DFT results

Calculations on Ba5Mo2Tc2O15 (P63mc) with r²SCAN+U yield a heat of formation of -2.6 eV atom⁻¹.

With r²SCAN, we obtain for Ca1 N2 Zn2 (P6₃/mmc, #194) a volumetric mass density of 5.36 g/cm^3, a ΔE vs. competing phases of 42 meV atom⁻¹ and a cohesion energy of 3.42 eV atom⁻¹.